- silanol-terminated SiO2 (α-cristobalite, (101) face) with 4.9 single ≡Si–OH sites per nm², adsorbed product of the step In-O-H* + Hf(NMe2)4 → In-O-Hf(NMe2)3* + HNMe2 (earlier: InMe3 binds at O-H and loses Me as CH4, then H2O replaces the grafted group's Me with OH, releasing CH4 (twice)), coverage = 0.61/nm2: r²SCAN on r²SCAN+rVV10 geometries (remark: the product may have lower forms) adsorption-induced vacuum level shift ΔE_vac (relative to the surface without adsorbate) -1.08 eV